{"formula": "reaction Co(cyclo[C(CHCH3)CHCHCHCH])(EtCp)* → Co(EtCp)* + cyclo[C(CHCH3)CHCHCHCH]* on Si-terminated CoSi2(111)", "xc": "RPBE//rev-vdW-DF2", "remark": "the saddle is mainly another motion than the bond's breaking", "energy barrier for the surface reaction from the adsorbed initial state [eV]": 2.02}
{"formula": "dissociation of [TaOCl(OH)3(H2O)]⁻ into [TaOCl(OH)4]²⁻ and H⁺ in water", "xc": "ωB97M-V/SMD//B3LYP-D4 with no outer waters and a literature proton hydration energy", "remark": "this method missed its lab check; the method's mean absolute error on like measurements is 4.1 log units", "acid dissociation exponent at 25 °C": 6.3, "standard Gibbs free energy change for the reaction at 25 °C [kJ/mol]": 35.9}
{"formula": "low-density amorphous InGaZnO4 (5.24 g/cm³)", "case": "O atom (bonded to 1 In and 2 Ga; 2.41 Å from the defect) at an O vacancy (charge 0; the missing O was bonded to 2 In, 1 Ga and 1 Zn; nearest metals Ga at 1.6 Å, Zn at 1.7 Å, In at 2.5 Å, In at 3.2 Å and Ga at 3.8 Å)", "xc": "HSE06 on r2SCAN geometries", "remark": "such values missed their lab check; a learned potential made the glass", "¹⁷O C_Q [MHz]": 4.02}
{"formula": "bare m-HfO2(-111) surface", "case": "one impact of a neutral 50 eV Ar atom, incident along the normal, aimed at a point 0.1 Å from the highest Hf atom, on a line that passes 1.69 Å from O at the top and 0.10 Å from Hf 0.9 Å below the top, slab at 0 K", "xc": "r2SCAN molecular dynamics", "remark": "not checked against measurements; the pseudopotentials make the closest collision's repulsion too high; one trajectory, not a mean", "number of ruptured substrate bonds in the final configuration": 0.00}
{"formula": "monoanion [Ga(C6H5O7)(OH)(H2O)2]⁻ in water solution", "case": "octahedral, singlet, ligand bound by 1 alcohol O and 2 carboxyl O, protonated at carboxyl O; ligand, in any protonation state: citrate", "xc": "B3LYP-D4/C-PCM with 12 explicit outer waters", "mean bond length from Ga to the ligand's alcohol O [Å]": 1.971, "mean Ga–O_carboxyl distance [Å]": 2.029, "d_avg(Ga–OH) [Å]": 1.909, "average Ga–OH₂ bond length [Å]": 2.022, "hydrogen-bond number NHB (donor: solute, acceptor: outer waters)": 5, "hydrogen-bond number NHB (donor: outer waters, acceptor: solute)": 10}
{"formula": "non-crystalline Si3N4 with 4.3 surface NH2 and 4.3 surface NH per square nanometer", "case": "reaction N-H* + Hf(MeCp)2Me(OMe) → N-Hf(MeCp)2(OMe)* + CH4 (Hf(MeCp)2Me(OMe) = methoxo(methyl)bis(methylcyclopentadienyl)hafnium) at a full inhibitor layer of butanal (bound by butanal → C4H8O*; 0.9 per nm²), at a gas pressure of 10 Pa, in a 1.16 nm² simulation cell", "xc": "transition-state theory on HSE06-D3(BJ)//r2SCAN+rVV10", "remark": "not checked against measurements; its edge-sharing tetrahedra may be unusually reactive; one patch of a glass that a learned potential made; the slab has a lower form; with estimated vibrations", "Ea(from adsorbed state, 250 °C) in the Arrhenius rate law [eV]": 0.99, "decadic logarithm of the rate coefficient in s⁻¹ for reaction out of the adsorbed state at 250 °C": 1.3, "log10 of the reverse rate constant in s⁻¹ at 250 °C": -4.3, "log10 of the reaction probability per impingement at T = 250 °C": -6.9}
{"formula": "one Y atom on free-standing pristine monolayer 1T-PtSe2", "xc": "r2SCAN+rVV10", "remark": "this method missed its lab check", "binding energy at the most stable site, relative to the free atom (positive = bound) [eV]": 6.07, "energy of the Y atom at its global minimum site, bulk Y as reference [eV]": -1.74}
{"formula": "CH3CHCH adsorbed on Si-terminated Mo5Si3(110)", "xc": "rev-vdW-DF2", "remark": "this method missed its lab check", "formation energy relative to CH4(g) and H2(g) [eV]": 2.06}